DFT results

1. NdRuSi (P4/nmm): DFT-r2SCAN (remark: metallic, and in good metals electrons carry most of the heat) ratio of bulk modulus to shear modulus 1.71, longitudinal wave speed c_L 4.55 km/s, transverse sound velocity 2.61 km/s, average elastic wave velocity v_m 2.90 km/s, θ_D 315 K, theoretical minimum κ_L 0.72 W/m·K
2. Mg3ZrPt2 (Pmc21): DFT-r2SCAN (remark: metallic, and in good metals electrons carry most of the heat) ratio of bulk modulus to shear modulus 3.58, longitudinal wave speed c_L 4.06 km/s, transverse sound velocity 1.83 km/s, average elastic wave velocity v_m 2.07 km/s, θ_D 232 K, theoretical minimum κ_L 0.61 W/m·K
3. Mg1 P1 Te3 (No. 12): r²SCAN+rVV10 ratio of bulk modulus to shear modulus 1.60, longitudinal wave speed c_L 2.98 km/s, transverse sound velocity 1.74 km/s, average elastic wave velocity v_m 1.93 km/s, θ_D 183 K, theoretical minimum κ_L 0.37 W/m·K
4. C7H12O2 (P21): r²SCAN+rVV10 ratio of bulk modulus to shear modulus 1.95, longitudinal wave speed c_L 3.94 km/s, transverse sound velocity 2.18 km/s, average elastic wave velocity v_m 2.42 km/s, θ_D 360 K, theoretical minimum κ_L 1.1 W/m·K
5. Fe1 In1 La2 O6 (No. 14): r²SCAN+U ratio of bulk modulus to shear modulus 2.35, longitudinal wave speed c_L 6.19 km/s, transverse sound velocity 3.23 km/s, average elastic wave velocity v_m 3.61 km/s, θ_D 455 K, theoretical minimum κ_L 1.3 W/m·K
6. Cu1 P1 S5 Ta1 (No. 2): r²SCAN+rVV10 ratio of bulk modulus to shear modulus 1.67, longitudinal wave speed c_L 3.34 km/s, transverse sound velocity 1.93 km/s, average elastic wave velocity v_m 2.14 km/s, θ_D 231 K, theoretical minimum κ_L 0.52 W/m·K
7. Ti2MnNiPt2Al2 (P-4m2): DFT-r2SCAN (remark: metallic, and in good metals electrons carry most of the heat) ratio of bulk modulus to shear modulus 2.44, longitudinal wave speed c_L 5.62 km/s, transverse sound velocity 2.89 km/s, average elastic wave velocity v_m 3.24 km/s, θ_D 402 K, theoretical minimum κ_L 1.1 W/m·K
8. As1 Dy1 Te1 (No. 62): DFT-r2SCAN ratio of bulk modulus to shear modulus 1.49, longitudinal wave speed c_L 4.08 km/s, transverse sound velocity 2.43 km/s, average elastic wave velocity v_m 2.69 km/s, θ_D 273 K, theoretical minimum κ_L 0.58 W/m·K
9. Ca4 N1 P1 Se1 (No. 63): DFT-r2SCAN ratio of bulk modulus to shear modulus 1.39, longitudinal wave speed c_L 6.31 km/s, transverse sound velocity 3.82 km/s, average elastic wave velocity v_m 4.22 km/s, θ_D 444 K, theoretical minimum κ_L 0.97 W/m·K
10. Ag2 La1 Sc2 (No. 127): DFT-r2SCAN (remark: metallic, and in good metals electrons carry most of the heat) ratio of bulk modulus to shear modulus 2.66, longitudinal wave speed c_L 3.88 km/s, transverse sound velocity 1.94 km/s, average elastic wave velocity v_m 2.18 km/s, θ_D 229 K, theoretical minimum κ_L 0.54 W/m·K
11. N2 Te1 Th2 (No. 139): DFT-r2SCAN ratio of bulk modulus to shear modulus 2.04, longitudinal wave speed c_L 3.88 km/s, transverse sound velocity 2.11 km/s, average elastic wave velocity v_m 2.35 km/s, θ_D 249 K, theoretical minimum κ_L 0.57 W/m·K
12. Sb2Se3 (antimony selenide) (No. 11): r²SCAN+rVV10 ratio of bulk modulus to shear modulus 2.21, longitudinal wave speed c_L 2.81 km/s, transverse sound velocity 1.49 km/s, average elastic wave velocity v_m 1.67 km/s, θ_D 163 K, theoretical minimum κ_L 0.35 W/m·K; vs experimental value: Sb2Se3 (Pnma): Debye temperature = 240 K (80 K)
13. Nb1 Si1 Te1 (No. 129): r²SCAN+rVV10 (remark: metallic, and in good metals electrons carry most of the heat) ratio of bulk modulus to shear modulus 1.66, longitudinal wave speed c_L 4.06 km/s, transverse sound velocity 2.35 km/s, average elastic wave velocity v_m 2.61 km/s, θ_D 281 K, theoretical minimum κ_L 0.64 W/m·K
14. La1 Mo2 O8 Sr1 (No. 82): r²SCAN+U ratio of bulk modulus to shear modulus 2.55, longitudinal wave speed c_L 5.22 km/s, transverse sound velocity 2.65 km/s, average elastic wave velocity v_m 2.97 km/s, θ_D 364 K, theoretical minimum κ_L 0.99 W/m·K
15. Sn(SCN)2 (tin(II) thiocyanate) (No. 2): r²SCAN+rVV10 ratio of bulk modulus to shear modulus 1.91, longitudinal wave speed c_L 3.09 km/s, transverse sound velocity 1.71 km/s, average elastic wave velocity v_m 1.91 km/s, θ_D 211 K, theoretical minimum κ_L 0.50 W/m·K
16. Au2 Ba1 O16 S4 (No. 12): DFT-r2SCAN ratio of bulk modulus to shear modulus 1.35, longitudinal wave speed c_L 3.02 km/s, transverse sound velocity 1.84 km/s, average elastic wave velocity v_m 2.04 km/s, θ_D 238 K, theoretical minimum κ_L 0.58 W/m·K
17. Ag1 Hf3 Mn2 (No. 123): DFT-r2SCAN (remark: metallic, and in good metals electrons carry most of the heat) ratio of bulk modulus to shear modulus 2.36, longitudinal wave speed c_L 4.28 km/s, transverse sound velocity 2.23 km/s, average elastic wave velocity v_m 2.49 km/s, θ_D 289 K, theoretical minimum κ_L 0.74 W/m·K
18. Mn6Si5 (Ibam): DFT-r2SCAN (remark: metallic, and in good metals electrons carry most of the heat) ratio of bulk modulus to shear modulus 1.67, longitudinal wave speed c_L 7.00 km/s, transverse sound velocity 4.04 km/s, average elastic wave velocity v_m 4.48 km/s, θ_D 578 K, theoretical minimum κ_L 1.6 W/m·K
19. Mg1 Nb4 Rh5 (No. 123): DFT-r2SCAN (remark: metallic, and in good metals electrons carry most of the heat) ratio of bulk modulus to shear modulus 2.71, longitudinal wave speed c_L 5.53 km/s, transverse sound velocity 2.75 km/s, average elastic wave velocity v_m 3.09 km/s, θ_D 369 K, theoretical minimum κ_L 0.99 W/m·K
20. NaAlH3BP2O10 (C2/c): DFT-r2SCAN ratio of bulk modulus to shear modulus 1.35, longitudinal wave speed c_L 7.20 km/s, transverse sound velocity 4.40 km/s, average elastic wave velocity v_m 4.86 km/s, θ_D 689 K, theoretical minimum κ_L 2.0 W/m·K
21. MgNi4Al3 (R-3m): DFT-r2SCAN (remark: metallic, and in good metals electrons carry most of the heat) ratio of bulk modulus to shear modulus 2.11, longitudinal wave speed c_L 6.55 km/s, transverse sound velocity 3.53 km/s, average elastic wave velocity v_m 3.94 km/s, θ_D 510 K, theoretical minimum κ_L 1.4 W/m·K
22. TiPd3Pt4 (I4/mmm): DFT-r2SCAN (remark: metallic, and in good metals electrons carry most of the heat) ratio of bulk modulus to shear modulus 3.01, longitudinal wave speed c_L 4.54 km/s, transverse sound velocity 2.18 km/s, average elastic wave velocity v_m 2.45 km/s, θ_D 296 K, theoretical minimum κ_L 0.81 W/m·K
23. Cu1 Ni3 Sc2 (No. 194): DFT-r2SCAN (remark: metallic, and in good metals electrons carry most of the heat) ratio of bulk modulus to shear modulus 2.57, longitudinal wave speed c_L 5.76 km/s, transverse sound velocity 2.92 km/s, average elastic wave velocity v_m 3.27 km/s, θ_D 407 K, theoretical minimum κ_L 1.1 W/m·K
24. Ru4Ga3Al (Pmmm): DFT-r2SCAN (remark: metallic, and in good metals electrons carry most of the heat) ratio of bulk modulus to shear modulus 2.09, longitudinal wave speed c_L 6.11 km/s, transverse sound velocity 3.30 km/s, average elastic wave velocity v_m 3.69 km/s, θ_D 462 K, theoretical minimum κ_L 1.3 W/m·K